Formula & Space group & System & Method & Remark & Result & experimental value \\
\hline
CuInTe2 & I-42d & - & r2SCAN+rVV10 & - & energy of formation -0.33 eV per atom & formation enthalpy -107.1 kJ/mol \\
Nd$_4$MgIr & F$\bar{4}$3m, no. 216 & - & PBEsol & 4f moments left out & net moment 0.00 μB per atom & - \\
EuIrGa$_3$ & Pm$\bar{3}$m, no. 221 & - & r2SCAN & - & largest atomic moment 6.65 μB; magnetisation 0.29 T; size of the spin polarisation at Fermi level 12 %; lead of parallel spins over the best other order -19 meV per magnetic atom & - \\
K$_3$AsSe$_3$ & P2$_1$3, no. 198 & (210) surface & r2SCAN & - & surface energy 0.26 J/m² & - \\
Sc$_2$GeTe$_4$ & C2/m, no. 12 & - & PBEsol & - & density 5.58 g/cm³; energy above competing phases 38 meV/atom & - \\
KAgO & I4/mmm, no. 139 & neutral V$_{\mathrm{O}}$ defect, O-rich & r2SCAN & - & defect formation energy 2.98 eV & - \\
Ru3P2 & P-4m2 & - & r2SCAN & the magnetic order is undecided & largest atomic moment 0.86 μB; magnetisation 0.42 T; size of the spin polarisation at Fermi level 37 %; lead of parallel spins over the best other order 4 meV per magnetic atom & - \\
K2HgSnTe4 & I-42m & - & the study of doping limits (r2SCAN, against HSE06's band edges) & - & n-type doping limit below the conduction-band bottom -0.317 eV & - \\
Laves phase Ti$_2$Ni$_3$Si & - & - & PBEsol & - & net moment 0.00 μB per atom & - \\
In$_3$VO$_7$ & Cmcm, no. 63 & - & NEVPT2 & - & energy of Cr³⁺'s ⁴T2 band 1.918 eV; energy of Cr³⁺'s ⁴T1(F) band 2.92 eV & - \\
Nb$_3$Sb$_2$Te$_5$ & Pm$\bar{3}$m, no. 221 & no spin & r2SCAN+rVV10 & - & volume 24.0 Å³ per atom & - \\
ZnBe$_2$Te$_3$ & Cc, no. 9 & - & the study of doping limits (r2SCAN, against HSE06's band edges) & - & n-type doping limit below the conduction-band bottom 0.871 eV; p-type doping limit above the valence-band top -0.80 eV & - \\
Pb3SnTe4 & P4/mmm & (110) surface & HSE06, as a correction to r2SCAN+rVV10 & - & ionisation energy by HSE06 4.07 eV; electron affinity by HSE06 at the most stable face 3.56 eV & - \\
Ba$_7$Bi$_4$O & C2/m, no. 12 & Li$_{\mathrm{i}}$ defect & r2SCAN+rVV10, against HSE06's band edges & - & defect's donor level, below the conduction-band bottom 0.16 eV; defect's deepest level, from the nearer band edge 0.16 eV & - \\
SrGaSn & P63/mmc & - & r2SCAN+rVV10 & - & shear modulus 32 GPa; Young's modulus 78 GPa & - \\
In$_7$Ga$_8$Al$_{16}$WO$_{48}$ & C2, no. 5 & - & r2SCAN & - & energy of formation -2.51 eV per atom & - \\
MgSiAsP & I2$_1$2$_1$2$_1$, no. 24 & - & HSE06 & - & calculated least direct gap 1.85 eV & - \\
zinc-blende BeS & F-43m & (110) surface & HSE06, as a correction to r2SCAN+rVV10 & - & ionisation energy by HSE06 7.07 eV; electron affinity by HSE06 at the most stable face 2.99 eV & - \\
Ca$_2$Rh$_3$Al$_5$ & Ibam, no. 72 & (011) surface & r2SCAN & - & work function 3.83 eV & - \\
Na$_5$TbMo$_4$O$_{16}$ & I4$_1$/a, no. 88 & - & HSE06 & 4f levels left out & calculated least direct gap 5.39 eV & - \\
wurtzite MgSe & P6$_3$mc, no. 186 & - & DD-r2SCANH with spin-orbit coupling & - & excess of the least direct gap over the band gap by DD-r2SCANH 0.00 eV & - \\
LuTa$_3$O$_9$ & P2$_1$/m, no. 11 & (102) surface & r2SCAN & - & surface energy 1.08 J/m² & - \\
RbY$_2$CuS$_4$ & Cmcm, no. 63 & - & r2SCAN+rVV10, without spin-orbit coupling, at 300 K & - & density-of-states mass of the electrons 0.90 mₑ; density-of-states mass of the holes 1.28 mₑ & - \\
Cu2ZnSiS4 & Pmn21 & - & HSE06+D3 & - & energy of formation -0.69 eV per atom & - \\
Rb$_2$Pt(CN)$_4$ & Imma, no. 74 & - & HSE06 & - & calculated band gap 3.19 eV & - \\
NdCo2Ge2 & I4/mmm, tetragonal & - & r2SCAN & 4f moments left out & net moment 0.00 μB per atom & - \\
ordered Mg$_{0.5}$Hg$_{0.5}$SnP$_2$ & I$\bar{4}$, no. 82 & Cu$_{\mathrm{i}}$ defect & a hydrogen-like model (on r2SCAN+rVV10's band mass) & a hydrogen-like estimate & defect's donor level by DD-RSH-CAM, below the conduction-band bottom 0.01 eV; defect's deepest level by DD-RSH-CAM, from the nearer band edge 0.01 eV & - \\
Cu2CdGeTeS3 & Cm & Co on Ge's site & r2SCAN, against HSE06's band edges & - & defect's donor level, below the conduction-band bottom 0.78 eV; defect's acceptor level, above the valence-band top 0.43 eV; defect's deepest level, from the nearer band edge 0.43 eV & - \\
NbSe & P6$_3$/mmc, no. 194 & - & r2SCAN+rVV10 & - & density 8.08 g/cm³; energy above competing phases 212 meV/atom; cohesive energy 5.44 eV/atom; states at Fermi level 0.75 per eV per atom & - \\
Mg$_{16}$S$_{15}$I & I$\bar{4}$3m, no. 217 & - & r2SCANh & - & density 2.22 g/cm³; energy above competing phases 94 meV/atom & - \\
NaInO$_2$ & R$\bar{3}$m, no. 166 & - & HSE06+D3 & - & energy of formation -1.80 eV per atom & - \\
ZnTiNb2O8 & P2 & - & HSE06 & - & energy of formation -2.65 eV per atom & - \\